Simulation summary

r2SCAN+rVV10 predicts that CaPb2SnCl8 (space group P2/m) has an electron effective mass m* of 0.82 m_0.